DFT results

According to r2SCAN+rVV10, Cl₆IrTl₃ in #14 has a ρ_calc of 6.18 g cm⁻³, a ΔE vs. competing phases of 33 meV/atom and a cohesive energy (E_coh) of 3.29 eV/atom.
According to r2SCAN, AsC₂Ti₃ in #194 has a ρ_calc of 5.51 g cm⁻³, a ΔE vs. competing phases of -5 meV/atom, a cohesive energy (E_coh) of 6.37 eV/atom and a total DOS at the Fermi energy of 0.57 per eV per atom.
At the r2SCAN level, TiS in P-6m2 shows a ρ_calc of 4.47 g cm⁻³, a ΔE vs. competing phases of -124 meV/atom, a cohesive energy (E_coh) of 5.47 eV/atom and a total DOS at the Fermi energy of 0.15 per eV per atom. In experiments on TiS (rhombohedral, high temperature form), the density is 4.5 g/cm³.
At the r2SCAN level, IrCu3 in Pnma shows a ρ_calc of 12.87 g cm⁻³, a ΔE vs. competing phases of 32 meV/atom, a cohesive energy (E_coh) of 4.67 eV/atom and a total DOS at the Fermi energy of 0.41 per eV per atom.
According to r2SCAN, Cr4SnSe8 in F-43m has a ρ_calc of 5.23 g cm⁻³, a ΔE vs. competing phases of 5 meV/atom, a cohesive energy (E_coh) of 3.61 eV/atom and a total DOS at the Fermi energy of 0.14 per eV per atom.
According to r2SCAN, Pd₆Te in #166 has a ρ_calc of 11.43 g cm⁻³, a ΔE vs. competing phases of 43 meV/atom, a cohesive energy (E_coh) of 3.97 eV/atom and a total DOS at the Fermi energy of 0.67 per eV per atom.
According to r2SCAN, AgZn2GaS4 in I-42m has a ρ_calc of 4.42 g cm⁻³, a ΔE vs. competing phases of 10 meV/atom and a cohesive energy (E_coh) of 3.36 eV/atom.
According to r2SCAN, GdLiSn₂ in #63 has a ρ_calc of 7.04 g cm⁻³, a ΔE vs. competing phases of 74 meV/atom, a cohesive energy (E_coh) of 3.54 eV/atom and a total DOS at the Fermi energy of 0.31 per eV per atom.
According to r2SCAN, zinc-blende MgSe has a ρ_calc of 3.27 g cm⁻³, a ΔE vs. competing phases of 5 meV/atom and a cohesive energy (E_coh) of 3.59 eV/atom. In the lab, MgSe (phase not stated) shows a cohesive energy of 662 kJ/mol (heats of formation). In the lab, MgSe (rock salt, Fm-3m) shows a density of 4.2 g/cm³.
According to r2SCAN, Cl₄CuGa in #112 has a ρ_calc of 3.05 g cm⁻³, a ΔE vs. competing phases of -32 meV/atom and a cohesive energy (E_coh) of 3.10 eV/atom.
At the r2SCAN+U level, CaLaMnO₆Sb in #7 shows a ρ_calc of 5.83 g cm⁻³ and a ΔE vs. competing phases of -7 meV/atom.
At the r2SCAN+rVV10 level, LaBi2O4I in P4/mmm shows a ρ_calc of 8.05 g cm⁻³, a ΔE vs. competing phases of -66 meV/atom and a cohesive energy (E_coh) of 4.88 eV/atom.
According to r2SCAN+rVV10, As₂Te₄Zr₅ in #166 has a ρ_calc of 6.90 g cm⁻³, a ΔE vs. competing phases of 12 meV/atom, a cohesive energy (E_coh) of 5.33 eV/atom and a total DOS at the Fermi energy of 0.29 per eV per atom.
At the r2SCAN level, Gd4Mo4O11 in Pbam shows a ρ_calc of 8.02 g cm⁻³, a ΔE vs. competing phases of -43 meV/atom and a cohesive energy (E_coh) of 6.57 eV/atom.
According to r2SCAN, P₂Pd₂Zr in #164 has a ρ_calc of 7.34 g cm⁻³, a ΔE vs. competing phases of 25 meV/atom, a cohesive energy (E_coh) of 5.03 eV/atom and a total DOS at the Fermi energy of 0.65 per eV per atom.
According to r2SCAN+rVV10, NbNi₂Te₃ in #11 has a ρ_calc of 7.20 g cm⁻³, a ΔE vs. competing phases of -23 meV/atom, a cohesive energy (E_coh) of 4.44 eV/atom and a total DOS at the Fermi energy of 0.42 per eV per atom.
At the r2SCAN level, Ga₂O₇Si₂ in #14 shows a ρ_calc of 4.23 g cm⁻³, a ΔE vs. competing phases of 32 meV/atom and a cohesive energy (E_coh) of 5.70 eV/atom.
According to r2SCAN, CdCu₂S₃SeSi in #8 has a ρ_calc of 4.63 g cm⁻³, a ΔE vs. competing phases of 14 meV/atom and a cohesive energy (E_coh) of 3.71 eV/atom.
At the r2SCAN level, Nb2VCo3 in P63/mmc shows a ρ_calc of 8.64 g cm⁻³, a ΔE vs. competing phases of 15 meV/atom, a cohesive energy (E_coh) of 5.41 eV/atom and a total DOS at the Fermi energy of 0.94 per eV per atom.
According to r2SCAN+rVV10, IrTe₂Th₃ in #123 has a ρ_calc of 11.93 g cm⁻³, a ΔE vs. competing phases of 308 meV/atom, a cohesive energy (E_coh) of 6.26 eV/atom and a total DOS at the Fermi energy of 0.88 per eV per atom.
At the r2SCAN+rVV10 level, Bi4SeS2 in R-3m shows a ρ_calc of 7.97 g cm⁻³, a ΔE vs. competing phases of 42 meV/atom, a cohesive energy (E_coh) of 3.00 eV/atom and a total DOS at the Fermi energy of 0.11 per eV per atom.
According to r2SCAN, MnTi in #221 (no spin) has a ρ_calc of 6.58 g cm⁻³, a cohesive energy (E_coh) of 3.97 eV/atom and a total DOS at the Fermi energy of 0.966 per eV per atom.
At the r2SCAN level, Fe3Ni2 in R-3m shows a ρ_calc of 8.27 g cm⁻³, a ΔE vs. competing phases of 79 meV/atom, a cohesive energy (E_coh) of 4.67 eV/atom and a total DOS at the Fermi energy of 0.93 per eV per atom.
At the r2SCAN level, Pd₂Ti in #139 shows a ρ_calc of 9.47 g cm⁻³, a ΔE vs. competing phases of -6 meV/atom, a cohesive energy (E_coh) of 4.93 eV/atom and a total DOS at the Fermi energy of 0.65 per eV per atom.
At the r2SCAN level, ordered Ge₀.₂₅Si₀.₇₅ in #122 shows a ρ_calc of 3.14 g cm⁻³, a ΔE vs. competing phases of 6 meV/atom and a cohesive energy (E_coh) of 4.46 eV/atom.
According to r2SCAN, Hf4CoN2 in Cmcm has a ρ_calc of 13.20 g cm⁻³, a ΔE vs. competing phases of -3 meV/atom, a cohesive energy (E_coh) of 6.95 eV/atom and a total DOS at the Fermi energy of 0.37 per eV per atom.
At the r2SCAN+D4 level, S₄Se₂Ti₃ in #156 shows a ρ_calc of 3.88 g cm⁻³, a ΔE vs. competing phases of 2 meV/atom and a total DOS at the Fermi energy of 0.11 per eV per atom.
At the r2SCAN+rVV10 level, Sc5SiTe4 in I4/m shows a ρ_calc of 5.18 g cm⁻³, a ΔE vs. competing phases of 21 meV/atom, a cohesive energy (E_coh) of 4.83 eV/atom and a total DOS at the Fermi energy of 0.43 per eV per atom.
According to r2SCAN, Ac3N2 in R-3m has a ρ_calc of 8.96 g cm⁻³, a ΔE vs. competing phases of 32 meV/atom, a cohesive energy (E_coh) of 5.03 eV/atom and a total DOS at the Fermi energy of 0.64 per eV per atom.
According to r2SCAN, Al₂Si₂Y in #164 has a ρ_calc of 3.30 g cm⁻³, a ΔE vs. competing phases of -12 meV/atom, a cohesive energy (E_coh) of 4.54 eV/atom and a total DOS at the Fermi energy of 0.31 per eV per atom.
According to r2SCAN, Ga₂Mg₂S₃Se₂ in #164 has a ρ_calc of 3.72 g cm⁻³, a ΔE vs. competing phases of 2 meV/atom and a cohesive energy (E_coh) of 3.74 eV/atom.
According to r2SCAN, Hf₃N in #167 has a ρ_calc of 13.16 g cm⁻³, a ΔE vs. competing phases of 23 meV/atom, a cohesive energy (E_coh) of 7.00 eV/atom and a total DOS at the Fermi energy of 0.66 per eV per atom.